Simulation summary

crystal; symmetry; case; functional; remark; ΔE_sub [eV]
α-Ti3AlC2; -; boron-on-carbon substitution (BC), sublattice concentration 1/16; mBEEF; doubtful: it includes the strain energy of another functional's geometry; 1.51
W2Mo2S7Te; Pm; Fe substituting for Mo (next to 5 S and 1 Te), 1 in 4; SevenNet-l3i5+D3(BJ) (machine-learned potential); -; 1.45
orthorhombic TiSnS4; Pnc2; indium-on-tin substitution (InSn), sublattice concentration 1/4; GGA-PBEsol; -; 0.18
Ag3SbTe4; Pmn21; Hf substituting for Sb, 1 in 4; optB88-vdW; doubtful: it includes the strain energy of another functional's geometry; -2.00